Calculated properties

When CeIrGa2 [Cmcm] is calculated with r²SCAN (remark: the magnetic order is undecided), the max. atomic moment is 0.60 Bohr magnetons, the μ_0M_s is 0.00 T, the Fermi-level spin polarization magnitude is 0.0 % and the energy advantage of parallel spin alignment over the best alternative arrangement is -3.2 meV per magnetic atom.
When Ti5Ru7Sb3 [R3m, rhombohedral] is calculated with r²SCAN (remark: the magnetic order is undecided), the max. atomic moment is 0.15 Bohr magnetons, the μ_0M_s is 0.02 T, the Fermi-level spin polarization magnitude is 63 % and the energy advantage of parallel spin alignment over the best alternative arrangement is 3 meV per magnetic atom.